We ran r2SCAN ΔSCF on a random atom in a-InGaZnO4 obtained at a quenching rate of 270 K ps⁻¹ (defect-free) (remark: not checked against measurements; a learned potential made the glass) and found that its In 3d ⟨ΔEb⟩ over 16 sites (zero at the mean In binding energy of the film without defects) is 0.09 eV, its In 3d core-level binding energy shift relative to the In average in the defect-free film (minimum over 16 sites) is -0.25 eV, its ΔBE(In 3d) relative to the In mean in the defect-free film (max of 16 sites) is 0.55 eV, its 1σ spread of the In 3d core-level binding-energy shift over 16 sites is 0.23 eV, its site-averaged In 3d CLS in 5-fold oxygen coordination (10 sites, site BE minus mean In BE in the defect-free film) is 0.18 eV and its site-averaged In 3d CLS in 6-fold oxygen coordination (6 sites, site BE minus mean In BE in the defect-free film) is -0.08 eV.